## ZnCd₅S₅Te in Cm, In(Cd) defect (site 2 of 5), with 10% indium
r²SCAN results
calculated widest gap near the Fermi level: 0.752 eV
calculated gap between filled and empty levels: 0.000 eV

## AlAg₂Ti in P4/mmm
LDA results
magnetic moment: 0.17 μB per atom

## Al₁₂Mo in Im-3, Ti(Al) defect, with 4.17% titanium
HSE06 results
density of states within about 0.4 eV of the Fermi level: 0.306 states/eV per atom

## Ir₃TiO₈ in R-3, F(O) defect (next to 3 Ir), sublattice concentration 1/16
optB88-vdW results
remark: doubtful: it includes the strain energy of another functional's geometry
substitution energy: 0.37 eV

## CuAl2O4 in Fd-3m, F substituting for O, 1 in 16
r²SCAN results
density of states within about 0.4 eV of the Fermi level: 0.303 states/eV per atom
spin polarisation near the Fermi level: -94.29 %
net spin moment of the cell: 3 μB
largest spin moment on one atom: 0.622 μB

## In₄As₃Sb in P-4m2, S(As) defect (site 2 of 2), sublattice concentration 1/12
mBEEF results
remark: doubtful: it includes the strain energy of another functional's geometry
substitution energy: -0.22 eV

## BiRaO₂I (100) in Cmcm, 12.3 Å thick
HISS results
calculated smallest direct gap: 2.734 eV

## SnIn₂Ti₅ (100) in I4/mmm, 6.2 Å thick
LDA results
work function: 4.28 eV

## Ga₂Pt₉Y in P4/mmm, neutral Hᵢ defect, 24 atoms per supercell, pure elements as reference
HSE06 results
remark: doubtful: it includes the strain energy of another functional's geometry
formation energy: 0.00 eV

## TaInBaO₅, (110) surface slab, around 11 Å in thickness, indices relative to the ordered structure's axes, outermost Ba exchanged for Pb
PBEsol results
ionization energy: 6.38 eV

## GaIn₃As₄ in P3m1, neutral In(As) defect (site 1 of 4), 32 atoms per supercell, pure elements as reference
PBEsol+D3 results
remark: doubtful: it includes the strain energy of another functional's geometry
formation energy: 1.72 eV

## LiAl2Pt3Pd6 in C2/m
PET-OMAD-S (machine-learned potential) results
volume: 14.2 Å³ per atom

## Mg4IrPtAl2 in P-6m2, (11-20) surface, 10.8 Å film
SG4 results
work function: 4.13 eV

## GaTi₂ (001) in Cmcm, 11.3 Å thick
HSE06 results
calculated band gap: 0.00 eV

## RuSr₃O₅ in Immm
SevenNet-0 (machine-learned potential) results
shear modulus (Hill average): 36.55 GPa
Young's modulus (Hill average): 99.45 GPa
highest zone-centre vibration of the computed cell: 605.4 cm⁻¹
Poisson's ratio (Hill average): 0.361
longitudinal speed of sound in a polycrystal: 5.547 km/s
transverse speed of sound in a polycrystal: 2.590 km/s

## Ta3Sn in Pm-3n, Ir substituting for Sn, 1 in 8
r2SCAN+D3(BJ)-ATM+SOC results
density of states within about 0.4 eV of the Fermi level: 0.878 states/eV per atom

## GeS in Cmcm
LDA results
calculated band gap: 0.00 eV
observed: GeS (orthorhombic, Pnma): band gap 1.65 eV (direct)

## In₃Mg₈ (100) in C2/m, 14.4 Å thick
PBEsol results
surface energy: 0.77 J/m²

## HfBi₂FeO₆ in P2₁/c
PBEsol results
calculated widest gap near the Fermi level: 0.691 eV
calculated gap between filled and empty levels: 0.000 eV

## AuRuNb₆ in Pm-3, Ag(Au) defect, sublattice concentration 1/4
r²SCAN results
lattice constant a: 5.179 Å
mean distance from the doped site to its 12 nearest neighbours: 2.910 Å
change in volume per atom: 0.011 %

## Al₃Sc₄N₇ in Cm, neutral V(Sc) defect (site 1 of 4), 42 atoms per supercell
r²SCAN results
remark: doubtful: the moment doesn't fit the electron count, so bands are partly filled on this k-mesh
net spin moment of the cell: 1.277 μB
largest spin moment on one atom: 0.240 μB

## BaAg2Sb2 in P4/nmm, (110) surface, 7.2 Å film
PBEsol results
work function: 4.06 eV

## Co₃NiB₂ in Fmm2
r²SCAN results
magnetic moment: 0.70 μB per atom

## Pd₂Si in P31m, Ni(Si) defect (site 2 of 2), sublattice concentration 1/9
PBEsol results
density of states within about 0.4 eV of the Fermi level: 0.391 states/eV per atom